1. O interstitial near the amorphous SiO₂/amorphous InGaZnO₄ interface, 1.1 Å into the amorphous InGaZnO4 from interface 2, bonded to 3 In at charge +2, bonded to 1 Ga + 2 Zn at charge -2: hybrid DFT (HSE06) (remark: one site in one model; the defect moves or rebonds away from this site; this method missed its lab check) isotropic O-17 hyperfine coupling of the atom with the most spin (charge state +2) -44.1 MHz
2. O interstitial near the amorphous Al₂O₃/amorphous InGaZnO₄ interface, 1.5 Å into the amorphous InGaZnO4 from interface 1, bonded to 1 O at charge +2, bonded to 1 Al + 1 Ga at charge -2: hybrid DFT (HSE06) (remark: one site in one model; its depth differs with its charge; this method missed its lab check) isotropic O-17 hyperfine coupling of the atom with the most spin (charge state -1) -123.5 MHz
3. Hf on In's site with added H near the interface of amorphous HfO2 on amorphous In2O3, 3.0 Å into the amorphous In2O3 from interface 1: hybrid DFT (HSE06) (remark: one site in one model; this method missed its lab check) isotropic O-17 hyperfine coupling of the atom with the most spin (charge state +3) -56.3 MHz
4. Ga substituting for Hf near the a-HfO₂/a-InGaZn₄O₇ interface, 3.8 Å into the amorphous HfO2 from interface 1, at a site bonded to 7 O: hybrid DFT (HSE06) (remark: one site in one model; this method missed its lab check) isotropic O-17 hyperfine coupling of the atom with the most spin (charge state 0) -54.9 MHz
5. O interstitial near the amorphous Al₂O₃/amorphous InGaZn₄O₇ interface, 2.3 Å into the amorphous Al2O3 from interface 2, bonded to 3 Al at charge 0, bonded to 3 Al at charge -2: hybrid DFT (HSE06) (remark: one site in one model; the defect moves or rebonds away from this site; this method missed its lab check) isotropic O-17 hyperfine coupling of the atom with the most spin (charge state -1) -52.4 MHz
6. O dangling bond (backed by three Hf) near the interface of amorphous HfO₂ on monolayer WS₂, 1.9 Å into the amorphous HfO2 from interface 1: HSE06+D3(BJ) (remark: one site in one model; this method missed its lab check) isotropic O-17 hyperfine coupling of the atom with the most spin (charge state 0) -48.6 MHz
7. C_i near the SiO₂/4H-SiC interface, polar (0001) and (000-1) faces, 2.2 Å into the amorphous SiO2 from interface 2, the C face, (000-1), of 4H-SiC against SiO2, bonded to 2 O + 1 Si at charge +2, bonded to 1 O + 2 Si at charge -2: hybrid DFT (HSE06) (remark: one site in one model; this method missed its lab check) isotropic O-17 hyperfine coupling of the atom with the most spin (charge state +1) -29.0 MHz
8. interstitial O near the Al₂O₃/GaN(0001) interface, 3.1 Å into the amorphous Al2O3 from interface 1, the Ga face, (0001), of GaN against Al2O3, bonded to 2 Al + 1 O at charge 0, bonded to 3 Al at charge -2: hybrid DFT (HSE06) (remark: one site in one model; this method missed its lab check) isotropic O-17 hyperfine coupling of the atom with the most spin (charge state -1) -54.9 MHz
9. regular O atom (as a self-trapping site) near the interface of amorphous HfO2 on amorphous In3GaZn2O8, 6.2 Å into the amorphous HfO2 from interface 2, at a site bonded to 2 Hf: hybrid DFT (HSE06) (remark: one site in one model; this method missed its lab check) isotropic O-17 hyperfine coupling of the atom with the most spin (charge state +1) -43.1 MHz
10. interstitial O near the interface of SiO2 on Si(001) under 1.5% biaxial compression, 6.0 Å into the amorphous SiO2 from interface 1, bonded to 2 Si at charge 0, bonded to 2 Si at charge -2: hybrid DFT (HSE06) (remark: one site in one model; this method missed its lab check) isotropic O-17 hyperfine coupling of the atom with the most spin (charge state -1) -43.9 MHz